DFT-r2SCAN gives Ni$_{3}$Si (space group Pm-3m) (L12-ordered, fully relaxed [100] tensile test) (remark: run without spin, though a magnetic state lies lower at the highest stress; past the first instability in r2SCAN) a distance between the Ni-Ni neighbours that the load stretches most (at 35% tensile strain) of 2.852 Å.